Simulation summary

[RPBE//rev-vdW-DF2] the reaction Si3H8* → SiH3SiH2SiH2* + H* on Si-terminated PtSi(011) (axes b < a < c) precovered with 3.8 CH3 per nm², 1.58 nm² cell: Ea of the reverse step, with the products adsorbed apart as the reference = 1.95 eV, difference in gas-referenced transition-state energy between the covered and clean surfaces (covered − clean) = 0.33 eV
[r²SCAN on r²SCAN+rVV10 geometries] bare Rh(111) surface, surface Rh atom (bonded to 9 Rh, and to W of the adsorbate; 0.2 Å above the adsorbate-free surface's top heavy atom) beside intact adsorbed WCl6, at a coverage of 1.01/nm² (remark: at best metastable, as a reacted form is lower): Bader effective charge of rhodium in the ground state = -0.11 e, Bader charge of Rh with the core hole (hole charge included) = -0.20 e
[r²SCAN] beta-Ga2O3 (C2/m, No. 12), In_{Ga}–V_{Ga}, charge state -3, on the Ga site coordinated by 4 O at 1.84–1.87 Å, the Ga site coordinated by 4 O at 1.84–1.87 Å, the Ga site coordinated by 4 O at 1.84–1.87 Å and the Ga site coordinated by 6 O at 1.94–2.08 Å (remark: such values missed their lab check): initial-state O 1s core-level binding-energy shift relative to the perfect crystal, averaged over 2 atoms 3.4 Å from the defect center = -1.44 eV, initial-state ΔBE(O 1s) vs. defect-free crystal (single atom at r = 3.9 Å from defect center) = -0.81 eV, initial-state ΔBE(O 1s) vs. defect-free crystal (single atom at r = 5.0 Å from defect center) = -2.45 eV, initial-state ΔBE(O 1s) vs. defect-free crystal (single atom at r = 5.5 Å from defect center) = -2.11 eV
[HSE06] bixbyite In2O3 (Ia-3), Ga on In's site next to N on O's site, in its lowest form at each charge (remark: not checked against measurements): relaxation volume ΔV_rel of the +1 charge state, Fermi energy at the valence band edge = -4.2 Å^3, relaxation volume for q = +1, EF at the CBM = 1.8 Å^3, lowest (most negative or least positive) strain derivative of the formation energy among defect orientations, (001) biaxial tension, charge state +1, Fermi level at the valence band maximum = -25 meV/%, maximum dE_f/dε over defect orientations for biaxial tensile strain in the (001) plane, q = +1, EF at the VBM = 157 meV/%, strain sensitivity of the defect formation energy under [110] uniaxial tensile stress, signed minimum over orientations (q = +1, Fermi level at VBM) = -71 meV/%, max ∂E_form/∂ε for [110] uniaxial stress, tension positive, maximum taken over orientations, charge state q = +1, εF = VBM = 97 meV/%
[RPBE//r²SCAN+rVV10] amorphous SiO2 with 4.1 OH per nm², reaction O-H* + O-GeF3* → (O)2GeF2* + HF (later ligand exchange; following O-H* + GeF4 → O-GeF3* + HF; the grafted Ge is bonded to one O and one OH of the surface), 1.45 nm² cell (remark: r2SCAN+rVV10 missed its lab check on barriers; one patch of a glass that a learned potential made): activation energy = 0.96 eV, energy barrier of the reverse surface reaction, from adsorbed products = 0.60 eV
[HSE06] baddeleyite-type HfO2, C_{O}–Ta_{Hf}, ground-state structure at each charge state q (remark: the supercell may bias an open shell's anisotropy; not checked against measurements): change in defect formation energy at -1.5% volumetric strain under hydrostatic deformation, charge state -2, Fermi level at the VBM = 132 meV, change in defect formation energy at +1.5% volumetric strain under hydrostatic deformation, charge state -2, Fermi level at the VBM = -85 meV, strain-induced shift in formation energy under -2% in-plane biaxial strain on (001), q = -2, EF = E_VBM = 270 meV, strain-induced shift in formation energy under +2% in-plane biaxial strain on (001), q = -2, EF = E_VBM = -186 meV, strain-induced shift in formation energy for charge state q = -2 with EF at the valence band maximum, uniaxial stress along [100], ε = -1% = 117 meV, strain-induced shift in formation energy for charge state q = -2 with EF at the valence band maximum, uniaxial stress along [100], ε = +1% = -111 meV
[HSE06 (partly with r²SCAN force constants) + T-matrix and Boltzmann transport] cubic GaAs, Cr_{Ga}, 1×10^20 uncharged defects per cm³, each with 3 unpaired electrons (remark: the same calculation in r2SCAN missed its lab check; leaves out scattering by the defect's spin or reorientation; rough, as its electronic state depends on the k-points; rough, as an atom is too loosely held to be harmonic): 300 K lattice thermal conductivity with phonon MFPs boundary-limited to 20 nm = 5.90 W m⁻¹ K⁻¹, 300 K lattice thermal conductivity with phonon MFPs boundary-limited to 100 nm = 10.9 W m⁻¹ K⁻¹, 300 K lattice thermal conductivity with phonon MFPs boundary-limited to 1000 nm = 14.8 W m⁻¹ K⁻¹
[PBEsol ΔSCF on r²SCAN+rVV10 geometries] clean β-Si3N4(10-10) slab, B atom (bonded to 3 Cl, and to N of the surface) of intact adsorbed BCl3, at a coverage of 0.76/nm² (remark: its lab check passed, but had no case like this; at best metastable, as a reacted form is lower; a bond of the surface opens; less sure, as electrons probably drifted into a level that the hole pulls down): BE(B 1s) relative to E_vac of the surface prior to adsorption (single-line experimental calibration) = 200.15 eV
[LDA on r²SCAN+rVV10 geometries] paired La_Hf and V_O at the 180° DW on (100) in o-HfO2 (Pca2_1), tetragonal pattern inverted, polar layers in register, defect in charge state +1 at (0, 0, 0) and (-0.25, -0.25, 0.25) (non-polar parent cell), 3-fold O site, wall coverage 1 per 51 Å², O-crossing path for wall motion through the cation plane (remark: not checked against measurements; the wall slides freely from some places; a well on the path isn't counted; uncorrected for its images' field, which can attract the wall): overall activation energy for the domain wall to cross the defect, easier direction = 1.127 eV, highest overall energy barrier for domain-wall motion past the defect in the harder direction = 1.230 eV
[HSE06] 3C-SiC, Mn_{Si}, total magnetic moment 2 μB for q = +1 and 3 μB for q = 0: trap level Et − Ev (+1/0) = 1.14 eV, trap depth Ec − Et (+1/0) = 1.08 eV
[LAK on r²SCAN geometries] bulk AlAs (F-43m) in which Si substitutes for 6.25% of the As (N_Si = 1.4×10²¹ cm⁻³), neutral dopants in a periodic supercell, undoped r2SCAN lattice parameters, without SOC (remark: the same calculation in HSE06 missed its lab check): computed change in Eg on adding as many holes to the undoped host in jellium = 0.042 eV, optical effective mass for the same hole doping modelled by a uniform neutralising background instead of dopants = 0.598 m₀, unscreened intraband plasma energy ħω_p of the undoped host cell charged with an equal number of holes in jellium = 1.77 eV
[RPBE//r²SCAN+rVV10] sixfold-coordinated site on the α-AlF3 (01-12) surface, reaction AlI* + F* + HI(g) → AlI2* + HF(g) at a top Al atom (originally bonded to 6 F), 1.92 nm² surface cell (remark: not checked against measurements; a state may be metastable): ΔE_uptake of the ligand = 1.47 eV
[r²SCAN+rVV10] amorphous GeSe network, reaction Ge-Se + HF → Ge-F + H-Se of one molecule with one Ge-Se bond, at one 2.37 Å bond picked for a low transition state, with the attacked Ge bonded to 2 Se and 2 Ge, and the leaving Se to 2 Ge at an angle of 113° to the bond, at the transition state (remark: a learned potential made the glass; other bonds change too; the highest of 2 saddles; the attacked bond doesn't fully break): atoms-in-molecules (AIM) charge on the Ge undergoing attack = 0.72 e, q_Bader(leaving Se) = -0.19 e, Bader charge of the fluorine from the molecule = -0.80 e, net Bader charge on the transferring H = 0.00 e
[r²SCAN] amorphous indium gallium oxide with an atomic In:Ga ratio of 1:2, In atom (bonded to 6 O; 2.46 Å from the defect) at an O vacancy holding two H (charge +2; as one H on metal and a hydroxyl; the missing O was bonded to 2 Ga; nearest metals Ga at 1.8 Å, Ga at 2.0 Å, Ga at 2.7 Å, In at 3.3 Å and In at 3.5 Å) (remark: such values missed their lab check, which had only other elements; a learned potential made the glass): quadrupole coupling constant C_Q of ¹¹⁵In = 182 MHz, EFG asymmetry parameter η = 0.61
[HSE06-D3//r²SCAN+rVV10] acetic acid adsorbed on Ge(111), with one H on each top Ge atom, molecular adsorbate, areal density 0.80 nm⁻² (remark: not checked against measurements): adsorption energy, negative when adsorption is favourable = -0.27 eV
[one-shot HSE06 on r²SCAN+rVV10 orbitals and geometries] a free-standing (001) film of 6 cation layers cut from monoclinic (P21/c) Hf0.5Zr0.5O2, Hf and Zr in alternate planes, 2×1 cell, bare, doped with 2 Sc for Hf and 1 O vacancy per 53 Å² cell, dopants in the second cation layer at the face with the lower vacuum level before doping (remark: not checked against measurements): Sc substitution energy, bixbyite-structure Sc2O3 consumed and monoclinic HfO2 produced = 0.503 eV per Sc